With r2SCAN, we obtain for TiMnGa4 [P4/mmm] a ρλ figure of merit along the worst transport axis of 105 ×10⁻¹⁶ Ω m².
Calculations on La8AsSe3S4 [R-3m] with r²SCAN+rVV10 yield a color coordinate L* of 46, an a* (CIELAB colour) of 22, a CIELAB b* of -10 and a CIE 1976 a,b chroma of 24.